DFT results

crystal & system & theory & remark & ¹⁷O quadrupolar coupling constant C_Q [MHz] \\
\hline
amorphous InGaZnO4 quenched at 3 K/ps & O atom (bonded to 3 In and 1 Zn; 3.70 Å from the defect) at an O vacancy holding one H (charge -1; as H on metal; the missing O was bonded to 2 Ga and 1 Zn; nearest metals Ga at 1.6 Å, Zn at 1.7 Å, Ga at 2.1 Å, Ga at 3.1 Å and Zn at 3.5 Å) & LAK on r2SCAN geometries & such values missed their lab check; a learned potential made the glass; it may ionize in a larger cell; metals trap two of the electrons, and in HSE06 such forms are almost never as stable as charge +1 & -2.56 \\